Simulation summary

C8H10N2 (P2_1/c) (at 2 gigapascals) was studied in HSE06+D3(BJ), where its computed E_g equals 7.5 eV.
Within vdW-DF2, WAlO4 (Cm) is found to have a computed E_g of 0.0 eV.
Within PBEsol, Ru2CoPt4Ag (P4/mmm) is found to have a computed E_g of 0.0 eV.
Ga6PAs5 (C2) (+3% uniaxial strain along [100], other dimensions held) was studied in GW (G0W0 from PBEsol), where its computed E_g equals 1.1 eV.
Within HSE06+D3, C6H11AuCl2S3 (P2_12_12_1) (uniaxially strained by +2% along [001], zero transverse strain) is found to have a computed E_g of 4.7 eV.
Within CAM-B3LYP, BaCaMg4As4 (Cmmm) is found to have a computed E_g of 3.4 eV.
Within PBEsol+DMFT, NiVO4 (Imma) ((001)-plane biaxial strain: +1.2%) is found to have a computed E_g of 0.0 eV.
Al2Ge2O7 (C2/c) was studied in HSE06, where its computed E_g equals 5.6 eV.
stannite Cu2CdSnTe4 ((110)-plane biaxial strain: -1.2%) was studied in B3PW91, where its computed E_g equals 0.9 eV.
Within HSE06, B6PBi3Sb2 (P3m1) (under uniaxial strain of +1.6% in the [1-100] direction) is found to have a computed E_g of 0.4 eV.
In3AlGaPAs4 (C2) (-4.5% (100) biaxial strain, out-of-plane dimension fixed) was studied in HSE06, where its computed E_g equals 1.6 eV.
Within PBEsol, KNaZnCdBiSb (P3m1) is found to have a computed E_g of 0.0 eV.